LDA (VWN) run on (111) L12 VPt3 surface, 13.6 Å slab (remark: doubtful: it includes the strain energy of another functional's geometry) finished: E_surf = 2.22 J m-2
DFT-PBEsol run on (11-20) trigonal In2AlAs3 surface (P3m1, No. 156), 8.4 Å slab finished: E_surf = 0.57 J m-2
PET-MAD-S 1.6 (machine-learned potential) run on (11-20) rhombohedral ordered In0.5Ga0.5As0.75Sb0.25 surface (R3m, No. 160), 6.4 Å slab finished: E_surf = 0.60 J m-2
DFT-PBEsol run on (11-20) trigonal NiCdZnSn surface (P3m1, No. 156), 4.2 Å slab finished: E_surf = 0.95 J m-2
MACE-MPA-0 (machine-learned potential) run on HfZrO4 (P21), (001) surface, 10.4 Å film finished: E_surf = 2.05 J m-2
PET-OMAD-S (machine-learned potential) run on (001) orthorhombic WP surface, 6.2 Å slab finished: E_surf = 2.35 J m-2
DFT-PBE run on monoclinic HfO2 (P21/c), (010) surface, 10.3 Å film (remark: doubtful: it includes the strain energy of another functional's geometry) finished: E_surf = 2.53 J m-2
PBE+D3(BJ) run on Ca2Sn (Pnma), (001) surface, 4.8 Å film (remark: doubtful: it includes the strain energy of another functional's geometry) finished: E_surf = 0.98 J m-2
DFT-r2SCAN run on (100) tetragonal ordered In0.5Al0.5P surface (P-4m2, No. 115), 6.0 Å slab finished: E_surf = 0.92 J m-2
PET-MAD-S 1.6 (machine-learned potential) run on (100) tetragonal SrAl4 surface (I4/mmm, No. 139), 8.8 Å slab finished: E_surf = 0.90 J m-2
revPBE run on (111) L12 MnNi3 surface, 8.2 Å slab (remark: doubtful: it includes the strain energy of another functional's geometry) finished: E_surf = 1.82 J m-2
PET-OMAD-S (machine-learned potential) run on WTa2 (Fmmm), (010) surface, 9.2 Å film finished: E_surf = 2.80 J m-2
DFT (LDA) run on (100) tetragonal RhAuPb4 surface (I422, No. 97), 10.4 Å slab (remark: doubtful: it includes the strain energy of another functional's geometry) finished: E_surf = 0.74 J m-2
MACE-MPA-0 (machine-learned potential) run on (010) orthorhombic Ba2Sn surface (Pnma, No. 62), 11.4 Å slab finished: E_surf = 0.39 J m-2
DFT-r2SCAN run on α-Zr (P63/mmc), (10-10) surface, 11.0 Å film (remark: doubtful: it includes the strain energy of another functional's geometry) finished: E_surf = 1.80 J m-2; vs experiment: Zr (α (hcp), P63/mmc): mean surface energy = 1.9 J/m²
DFT-PBE run on (11-20) rhombohedral AgHf2N3 surface (R-3m, No. 166), 9.8 Å slab (remark: doubtful: it includes the strain energy of another functional's geometry) finished: E_surf = 1.72 J m-2